According to GGA-PBEsol, the (100) surface of UPtGe in Imm2 (6.5 Å film) has a work function φ of 3.90 eV. At the GGA-PBEsol level, the GaRh₂Ta(1 1 0) surface in P4/mmm (6.1 Å thick film) shows a work function φ of 4.58 eV. At the WC level, the Pb₂CGe(11-20) surface in R3m (6.1 Å thick film) shows a work function φ of 3.20 eV. At the mBEEF level, the (110) surface of HfNbMn2 in Fm-3m (6.5 Å film) (remark: doubtful) shows a work function φ of 4.33 eV. At the GGA-PBEsol level, the AuNb₈(1 0 0) surface in I4/mmm (14.5 Å thick film) shows a work function φ of 3.91 eV. At the r²SCAN+SOC level, the SnAu₂Mg₄(10-11) surface in R-3m (11.9 Å thick film) shows a work function φ of 3.66 eV. According to DFT-LDA, the IrLi₂Na₂O₄(0 0 1) surface in C2/m (6.0 Å thick film) has a work function φ of 3.00 eV. At the r²SCAN+rVV10 level, the (110) surface of Y3Co2Ni in P4/mmm (9.4 Å film) shows a work function φ of 3.60 eV.